Calculated properties

We ran PBE on zinc-blende tantalum(III) nitride (F-43m) (remark: doubtful: it includes the strain energy of another functional's geometry) and found that its energy difference ΔE with respect to the P-62m phase is 493.9 meV atom⁻¹.
We ran PET-MAD-S 1.6 (machine-learned potential) on NaS (disodium disulfide) (Pm-3m) and found that its energy difference ΔE with respect to the P-62m phase is 418.8 meV atom⁻¹.
We ran MACE-MPA-0 (machine-learned potential) on RbO (Fm-3m) and found that its energy difference ΔE with respect to the P-62m phase is 366.9 meV atom⁻¹.